DFT results

Within r²SCAN+rVV10, the ligand transfer F* + AlCl2(CH3) → Cl* + AlFCl(CH3), which hands Cl to a top Sn atom (originally bonded to 5 O and 1 F) on fluorinated rutile SnO2(110) slab with 9.3 surface F per nm² (1.29 nm² cell) (remark: sensitive to the slab's thickness) is found to have a Bader charge of the reacting F atom at the transition state of -0.79 e, a Bader charge of the reacting Al atom at the transition state of 2.47 e and a Bader charge of the reacting Cl atom at the transition state of -0.61 e.